Computed values

According to r2SCAN+rVV10, the monoclinic HZO(001)/fcc copper(100) interface (remark: carriers leaked into the film; an idealized interface; this method failed its lab check) has an inverse interface capacitance with frozen ions of 0.2 m²/F and an added equivalent oxide thickness with frozen ions of 0.1 Å.

According to r2SCAN with HSE06 band edges, the Rh2Si–silicon(100) interface, with Sc segregation (remark: this method failed its lab check) has an electron barrier of 0.61 eV and a hole barrier of 0.51 eV.